Simulation summary

compound & space group & case & theory & result \\
\hline
Ta$_6$Au$_2$C$_3$ & R$\bar{3}$m & - & r2SCAN & volume per atom 14.5 Å³ per atom \\
SrMgCdP$_2$ (201) surface & Cm & - & PBEsol & E$_{surf}$ 0.57 J/m2 \\
K$_2$Ag (11$\bar{2}$3) surface & P6$_3$/mmc & - & r2SCAN+rVV10 & E$_{surf}$ 0.05 J/m2 \\
NiNbO$_4$ (40$\bar{1}$) surface & C2/m & - & r2SCAN & vacuum work function 6.34 eV \\
SrCaNi & Pnma & - & r2SCAN & magnetization M 0.00 μB per atom \\
GdSI & Pmmn & - & HSE06 & calculated E$_g$ 3.54 eV \\
Zr$_{16}$Au$_{17}$In$_{15}$ & I$\bar{4}$3m & neutral In vacancy defect & r2SCAN & net magnetic moment of the vacancy supercell relative to the pristine supercell 0.00 μB \\
CsInAs & Immm & - & r2SCAN+rVV10 & shear modulus 11 GPa; modulus of elasticity in tension 27 GPa \\
CrAlSb$_2$ (021) surface & Imm2 & - & r2SCAN+rVV10 & E$_{surf}$ 0.84 J/m2 \\
Cs$_2$Ge$_2$Se$_5$ & P$\bar{4}$3m & - & r2SCAN+rVV10, without spin-orbit coupling, over all directions & effective mass of electrons 0.68 m0 \\
Ge$_5$TeSe$_4$ & C2/m & - & HSEsol & enthalpy of formation -0.14 eV atom⁻¹ \\
Sr$_4$TiN$_4$ & P$\bar{4}$3m & - & HSEsol & calculated E$_g$ 2.21 eV \\
Ag$_2$CdSiTe$_3$Se & Cm & - & HSE06 & calculated minimum direct band gap 1.14 eV; calculated E$_g$ (with SOC) 0.99 eV \\
BeAlGe$_2$AsTe & P3m1 & - & r2SCAN+rVV10 & B$_0$ 69 GPa \\
BaZnO$_2$ & P3$_1$21 & - & HSE06 & minimum direct CB1–CB2 splitting near the CBM (HSE06, up to 5 eV) 1.47 eV \\
Co$_9$Ga$_8$Sb$_2$ & I4/mmm & - & r2SCAN & D$_{calc}$ 8.75 g/cc; energy above the convex hull of competing phases 64 meV per atom; E$_{coh}$ 3.82 eV atom⁻¹; DOS(E$_F$) 0.32 per eV per atom \\